Calculated properties

r2SCAN+rVV10 gives a surface Ga atom (bonded to 4 O; 1.8 Å below the adsorbate-free surface's top heavy atom) beside reacted Si2Cl6 (split into Cl4Si2 (on O) and 2 × Cl (on Ga)) on bare (010) face of beta-Ga2O3 (adsorption density 0.73 nm⁻²) (remark: the surface is metastable, as it has a lower form; other products may be lower) a shortest bond length Ga-O of 1.85 Å and a longest bond length Ga-O of 2.00 Å.